Formula	Symmetry	Case	Method	Remark	Result	measured
Cu3Ca2Ge	P63/mmc, #194	neutral Cu-site vacancy, 36-atom cell, from the pure elements	LDA	doubtful: it includes the strain energy of another functional's geometry	E_f 1.0 eV	-
Fe2S3N	Pm, #6	-	r2SCAN	-	total magnetic moment per atom 0.2 μ_B/atom	-
CrNaSe2	P-3m1, #164	-	LDA	-	maximum site-projected spin moment 2.992 μB	CrNaSe2 (R-3m): ordered moment 2.36 μB (for Cr, powder neutron diffraction)
MoTaSe4	-	Cl at the Se position (next to 3 Ta) in a sheet, 1 in 24	HSE06	doubtful: it includes the strain energy of another functional's geometry	substitutional energy -0.4 eV	-
Mn4Al3Zn	I4/mmm	-	PBEsol	-	total magnetic moment per atom 1.2 μ_B/atom	-
zinc orthosilicate phase II	-	Pd at the Zn position, 1 in 12	HSE06	-	computed max. energy gap near E_F 2.969 eV; computed HOMO-LUMO gap 2.969 eV; total magnetic moment per cell 2 μB; maximum site-projected spin moment 1.397 μB	undoped Zn2SiO4 (willemite, R-3): band gap 5.4 eV
SnPd2Ti	-	film with its surfaces parallel to the (100) planes, about 8 Å thick ({110} on the underlying tetragonal axes)	PBEsol	-	E_vac − E_F 4.5 eV	-
BaLaAl2Ge2	P-3m1	neutral La vacancy, 54-atom cell	r2SCAN	-	average displacement of first-nearest-neighbor atoms away from the defect site -0.087 angstrom; maximum atomic displacement in the host lattice 0.289 angstrom	-